Computed values

| formula | symmetry | system | method | remark | surface energy γ [J m-2] |
|---|---|---|---|---|---|
| PdAuIn2 intermetallic | #164 | (10-10) face, 14.5 Å film | BLYP | doubtful: it includes the strain energy of another functional's geometry | 0.5 |
| titanium aluminide (TiAl) | #166 | (10-11) face, 10.0 Å film | HSE06 | doubtful: it includes the strain energy of another functional's geometry | 1.6 |